formula & space group & system & method & remark & result \\
\hline
an adlayer of CH3C on Ru(0001) & - & 1.02 nm² cell & RPBE//rev-vdW-DF2 & - & average formation energy per adsorbed species at 1.0 per square nanometre, relative to CH4 and H2 in the gas phase 1.51 eV; average formation energy per adsorbed species at 2.9 per square nanometre, relative to CH4 and H2 in the gas phase 1.55 eV; average formation energy per adsorbed species at 3.9 per square nanometre, relative to CH4 and H2 in the gas phase 1.58 eV; average formation energy per adsorbed species at 5.9 per square nanometre, relative to CH4 and H2 in the gas phase 1.69 eV; average formation energy per adsorbed species at 6.9 per square nanometre, relative to CH4 and H2 in the gas phase 1.74 eV; average formation energy per adsorbed species at 7.9 per square nanometre, relative to CH4 and H2 in the gas phase 1.79 eV \\
gas-phase reaction ZnEt2(NH2Me) → ZnEt2 + MeNH2 & - & - & PBE0-D3(BJ) & not checked against measurements & bond dissociation energy at 298 K (as an enthalpy) 39.9 kJ/mol; ΔS_rxn at 298 K and 1 bar 162 J/(mol K) \\
theta-Al2O3 (100) slab model (space group C2/m, 6 cation layers, no substrate) & - & Miller indices referred to a 11.8 × 2.9 × 5.6 Å cell, 2×1 surface cell, 2 HCl adsorbed per 33 Å² cell on each surface & PBEsol on r²SCAN+rVV10 geometries & not checked against measurements; some molecules are loosely bound and turn easily; sensitive to the arrangement of H & absolute difference in E_vac between the top and bottom surfaces 0.00 eV \\
RuTi & Pm-3m & W on Ti's site & r2SCAN & not checked against measurements & E_sol(W), μ_W = E_bulk(W), μ_Ti = E_bulk(Ti) 1.97 eV \\
CH2F⁻ formation by electron attachment to gas-phase CH2FO with loss of a neutral oxygen atom & - & parent molecule: fluoromethoxy radical & ωB97M-V//ωB97X-D3(BJ) & not checked against measurements & thermochemical threshold at 0 K 4.22 eV \\
a free-standing (110) film of 4 cation layers cut from α-PbO2-type (Pbcn) GeO2 & - & indexed on a 4.3 × 5.3 × 4.8 Å cell, bare & r²SCAN+rVV10 & not checked against measurements & surface energy γ (mean of both faces) 1.71 J m-2; energy with the rutile-structured bulk (P42/mnm) taken as zero 534.3 meV per cation; E_bulk(parent crystal) − E_bulk(rutile, P42/mnm) 99.7 meV per cation; absolute difference in E_vac between the top and bottom surfaces 0.01 eV \\
amorphous SiO2 with 4.1 OH per nm² & - & reaction Mo(cht)(CO)3 → Mo(cht)(CO)2* + CO (Mo(cht)(CO)3 = tricarbonyl(cycloheptatriene)molybdenum) at a full inhibitor layer of bis(dimethylamino)dimethylsilane (bound by SiMe2(NMe2)2 + H* → SiC4H12N* + C2H7N; 2.1 per nm²), less one molecule per cell,, 1.45 nm² cell & r²SCAN+rVV10 & an unconfirmed saddle; one patch of a glass that a learned potential made; the reference layer relaxed to a lower form; the slab has a lower form & Bader charge on the reacting O atom in the transition state -1.67 e; Bader charge on the reacting Mo atom in the transition state 1.34 e; Bader charge on the reacting C atom in the transition state 1.16 e \\
Pt3Al & P4/mbm & r2SCAN structure & r2SCAN & - & G/A (ballistic) across (001) 0.412 ×10¹⁵ S/m²; G/A (ballistic) across (100) 0.553 ×10¹⁵ S/m²; G/A (ballistic) across (110) 0.559 ×10¹⁵ S/m²; G/A (ballistic) across (101) 0.534 ×10¹⁵ S/m²; G/A (ballistic) across (111) 0.541 ×10¹⁵ S/m² \\